DFT results

Hf3Au6Zn2Ga (Immm) (on the lattice of Hf3Rh6Zn2Ga) was studied in DFT-HSE06, where its density of states within about 0.4 eV of the Fermi level equals 0.220 states/eV per atom. TiRhAs (F-43m) was studied in MACE-MPA-0 (machine-learned potential), where its longitudinal speed of sound in a polycrystal equals 5.381 km/s, its transverse speed of sound in a polycrystal equals 2.437 km/s and its elastic Debye temperature equals 316.4 K. CaCd2Zn2Te5 (R3m) (+0.75% uniaxial strain along [0001]) was studied in DFT-HSE06, where its calculated band gap equals 1.5 eV. KInCl3 (R3) (+0.5% biaxial strain in the (0001) plane) was studied in HSEsol, where its calculated band gap equals 3.0 eV. Y2HfP3 (P-3m1) was studied in DFT-PBEsol, where its density of states within about 0.2 eV of the Fermi level equals 0.257 states/eV per atom, its shear modulus (Hill average) equals 73.74 GPa, its Young's modulus (Hill average) equals 181.0 GPa, its elastic constant C11 equals 202.9 GPa, its elastic constant C12 equals 53.32 GPa and its elastic constant C13 equals 74.93 GPa. Within DFT-PBEsol, MgHf4InN2 (P-6m2) (remark: without LO-TO splitting) is found to have a highest zone-center phonon frequency of 543 cm⁻¹. Within DFT-r2SCAN, HfIrCo4 (F-43m) is found to have a lattice constant a of 6.734 Å, a density of 13.19 g/cm³ and a mean distance to the nearest neighbour of 2.516 Å. ZrFe4Au (F-43m) was studied in DFT (LDA), where its density of states within about 0.2 eV of the Fermi level equals 1.126 states/eV per atom, its spin polarisation near the Fermi level equals -22.88 % and its largest spin moment on one atom equals 1.556 μB. Al4SbAs3 (P-43m) was studied in DFT-HSE06, where its calculated band gap equals 1.4 eV. Within PET-MAD-S 1.6 (machine-learned potential), Hg3ZnS2Te2 (Pmm2) is found to have a formation energy of -0.3 eV per atom. Within r2SCAN+rVV10, In6NP4As (R3) (+1% biaxial strain in the (0001) plane) is found to have a volume of 24 Å³ per atom. Cs2Ge2BrCl5 (Cm) was studied in DFT-PBEsol, where its lowest optical phonon at the zone centre (negative if imaginary) equals -87.75 cm⁻¹, its mean electronic relative permittivity equals 3.916 and its long-wavelength refractive index (mean over directions) equals 1.979. Within DFT-r2SCAN, NaMgBN2 (I-4m2) is found to have a highest zone-centre vibration of the computed cell of 1728 cm⁻¹. Ti6Nb2CN (Fm-3m) was studied in DFT-HSE06, where its density of states within about 0.4 eV of the Fermi level equals 0.563 states/eV per atom, its shear modulus (Hill average) equals 92.06 GPa, its Young's modulus (Hill average) equals 236.5 GPa, its highest zone-centre vibration of the computed cell equals 618.0 cm⁻¹, its energy of mixing from Ti3NbN and Ti3NbC in the Pm-3m structure equals -10.66 meV/atom and its Poisson's ratio (Hill average) equals 0.285. Y2HfZn3 (C2/m) was studied in DFT-r2SCAN, where its density of states within about 0.4 eV of the Fermi level equals 0.794 states/eV per atom and its highest zone-centre vibration of the computed cell equals 191.2 cm⁻¹. Within DFT (LDA), Sc3ZrAs2 (P-4m2) is found to have a formation energy of -1.0 eV per atom. Within r2SCAN+D3(BJ), Na2HgTe2 (I4/mmm) is found to have a mean electron effective mass of 0.28 electron masses. Sc5FeSe6 (P-31m) was studied in DFT-PBEsol (remark: not the ground state), where its bulk modulus equals 88 GPa. Sc2Ag2AlGa (Amm2) was studied in DFT-HSE06, where its calculated band gap equals 0.0 eV. Within PET-OMat-S (machine-learned potential), ZrTi2InC (P4/mmm) (remark: without LO-TO splitting) is found to have a highest zone-center phonon frequency of 606 cm⁻¹. MgY2O4 (Fd-3m) was studied in DFT-PBEsol (remark: without LO-TO splitting), where its highest zone-center phonon frequency equals 544 cm⁻¹. Cs3RbNa4Se2Te2 (I4mm) was studied in PET-MAD-S 1.6 (machine-learned potential), where its transverse speed of sound in a polycrystal equals 1.588 km/s and its elastic Debye temperature equals 159.4 K. Within DFT-r2SCAN, Mg4TaO5 (I4/m) is found to have a formation energy of -2.3 eV per atom. Y4Ti4Si3Ge (I4mm) was studied in DFT-PBEsol, where its bulk modulus equals 96 GPa. Within DFT-HSE06, HfScSi (Ima2) is found to have a density of states within about 0.2 eV of the Fermi level of 0.761 states/eV per atom. Within MACE-MPA-0 (machine-learned potential), Ce3GaO (Pm-3m) is found to have a highest zone-centre vibration of the computed cell of 374.2 cm⁻¹. Sr2FeO2F2 (I4/mmm) (-3.6% uniaxial strain along [110]) was studied in optB88-vdW, where its density of states within about 0.2 eV of the Fermi level equals 0.329 states/eV per atom, its spin polarisation near the Fermi level equals -73.62 % and its largest spin moment on one atom equals 2.881 μB. Within DFT-HSE06, PbSn4SeTe4 (I4mm) is found to have a calculated smallest direct gap of 0.407 eV. CsScO2 (P4/nmm) was studied in DFT-PBEsol (remark: doubtful: two programs disagree under PBEsol), where its lattice thermal conductivity along the c axis at 300 K equals 1.556 W/(m K). BaCaCdTe3 (Cmcm) was studied in DFT (LDA) (remark: doubtful), where its mean electron effective mass equals 0.21 electron masses. Within GW (G0W0 from HSE06), Ca2NH (R-3m) is found to have a calculated smallest direct gap of 3.393 eV. Within DFT-r2SCAN, Rb2PdS2 (Immm) (remark: without LO-TO splitting) is found to have a highest zone-center phonon frequency of 316 cm⁻¹.